Simulation summary

r2SCAN on HSE06 geometries gives Al_Sn in rutile O2Sn (space group P4_2/mnm, #136) (charge 0, spin 1/2, about C2v symmetry, nucleus: Sn with 6 O at 2.07 to 2.10 Å, 3.67 Å from the atom with the most spin, mean of 2 alike) (remark: the isotropic part lacks core polarization) an isotropic component of the tin-119 hyperfine tensor of 42.6 MHz and a ¹¹⁹Sn dipolar hyperfine coupling T (A∥ = a_iso + 2T) of -0.41 MHz.